MgZr(BO$_{3}$)$_{2}$ (R$\bar{3}$, #148) / G0W0 from r2SCAN / calculated E$_{g}$^G₀W₀ 7.25 eV
LiVMoO$_{6}$ (Cm, #8) / G0W0 from r2SCAN / calculated E$_{g}$^G₀W₀ 4.60 eV
NaBaScSi2O7 (P21/m) / G0W0 from r2SCAN / calculated E$_{g}$^G₀W₀ 7.53 eV
cubic barium titanate (Pm$\bar{3}$m, #221) / G0W0 from r2SCAN / calculated E$_{g}$^G₀W₀ 3.34 eV [measured: band gap 3.41 eV (thermal gap from high-temperature equilibrium conductivity (above 600 C), conductivity minimum vs PO2)]
inverse spinel magnesium indium oxide (P4$_{1}$22, #91), atoms: as cut, against: water / G0W0 from r2SCAN / calculated E$_{g}$^G₀W₀ 3.64 eV
Tl$_{2}$Zr(BO$_{3}$)$_{2}$ (R$\bar{3}$m, #166) / G0W0 from r2SCAN / calculated E$_{g}$^G₀W₀ 5.50 eV
La$_{2}$Hf$_{3}$O$_{9}$ (C2/m, #12) / G0W0 from r2SCAN / calculated E$_{g}$^G₀W₀ 5.73 eV
Sr2Ga2O5 (Ima2) / G0W0 from r2SCAN / calculated E$_{g}$^G₀W₀ 4.16 eV